We ran rev-vdW-DF2//r2SCAN+rVV10 on the reaction O-Si(nPr)Cl2* + H → O-SiCl2* + C3H8 (ligand's removal by a hydrogen atom; following O-H* + Si(nPr)Cl3 → O-Si(nPr)Cl2* + HCl; the grafted Si is bonded to one O of the surface) on α-cristobalite SiO₂(101) surface with a single-silanol density of 4.9 nm⁻² (A = 1.63 nm² per surface cell) (remark: not checked against measurements) and found that its adsorption energy of the reactant before it reacts (negative values mean binding) is -0.02 eV, its net reaction energy including product desorption, from separated reactants to separated products is -0.60 eV, its reaction energy from separated reactants to adsorbed products, before desorption is -0.81 eV and its desorption energy of the volatile product is 0.22 eV.

We ran HSE06-D3(BJ)//r2SCAN+rVV10 with a ωB97M-V cluster correction on the etch step (*Si)2(*SiH)Si(CH3) + HCl(g) → (*Si)2SiCl(CH3) + *SiH2 (HCl breaking the Si-Si dimer bond) on dimerized Si(100)-(2×1) with one terminal Si-H bond per dimer atom (simulation cell of 1.18 nm²) (remark: not checked against measurements) and found that its ΔE_ads prior to reaction (< 0 when bound) is -0.14 eV and its reaction energy ΔE_r (product relative to isolated reactants) is -0.81 eV.